First-principles data

At the r2SCAN+rVV10 level, the reaction O-H* + SiPh(OMe)3 → O-SiPh(OMe)2* + MeOH (SiPh(OMe)3 = trimethoxy(phenyl)silane) on amorphous SiO2 with 4.1 OH per nm² (1.45 nm² cell) (remark: one patch of a glass that a learned potential made; the slab has a lower form) shows a q_Bader of the reacting H atom at the transition state of 0.65 e and a q_Bader of the reacting Si atom at the transition state of 3.22 e.

At the r2SCAN+rVV10 level, the reaction N-H* + Hf(NMe2)4 → N-Hf(NMe2)3* + HNMe2 (first ligand exchange) on β-Si3N4(10-10) with mixed NH2 (4.5 per nm²) and NH (4.5 per nm²) termination (1.32 nm² cell) shows a Bader charge of reacting H (TS) of 0.48 e and a Bader charge of reacting Hf (TS) of 2.53 e.

According to r2SCAN+rVV10, the reaction O-H* + AlMe3 → O-AlMe2* + CH4 (AlMe3 = trimethylaluminium) on amorphous HfO2 surface with an OH density of 6.7 nm⁻² (1.19 nm² cell) (remark: one patch of a glass that a learned potential made) has a q_Bader of the reacting H atom at the transition state of 0.47 e, a q_Bader of the reacting Al atom at the transition state of 2.44 e and a q_Bader of the reacting C atom at the transition state of -0.62 e.

According to r2SCAN+rVV10, the reaction C2H5O* + H2O → EtOH + OH* at a full inhibitor layer of ethanol (bound by EtOH → C2H5O* + ½ H2; 6.7 per nm²) on clean TiN (100) facet (1.78 nm² cell) (remark: the reference surface relaxed to a lower form) has a q_Bader of the reacting H atom at the transition state of 0.64 e.

According to r2SCAN+rVV10, the reaction CH3* → CH2* + H* (decomposition of an adsorbed fragment; the group's H moves to a surface C atom that is two bonds from its site) at two neighbouring top atoms (C-CH3 and bare C) on otherwise H-covered 4H-SiC(000-1) (0.98 nm² cell) has a Bader charge of reacting H (TS) of 0.12 e.

At the r2SCAN+rVV10 level, the reaction O-H* + Ti(NMe2)4 → O-Ti(NMe2)3* + HNMe2 (Ti(NMe2)4 = tetrakis(dimethylamido)titanium) at a full inhibitor layer of aniline (bound by aniline + OH* → C6H6N* + H2O; 2.7 per nm²), less one molecule per cell, on amorphous TiO2 surface with an OH density of 4.1 nm⁻² (1.46 nm² cell) (remark: one patch of a glass that a learned potential made) shows a q_Bader of the reacting H atom at the transition state of 0.60 e, a q_Bader of the reacting Ti atom at the transition state of 2.15 e and a q_Bader of the reacting N atom at the transition state of -1.21 e.